Simulation summary

The C_Al-O_i associate in sapphire (Al2O3) (charge +2, spin 1/2, about C1 symmetry, nucleus: Al with 6 O at 1.85 to 1.99 Å, 1.86 Å from the atom with the most spin) was studied in HSE06 (remark: the isotropic part lacks core polarization), where its a_iso(²⁷Al) equals -19.6 MHz and its axial part b of the aluminum-27 hyperfine interaction (A∥ = A_iso + 2b) equals 1.50 MHz.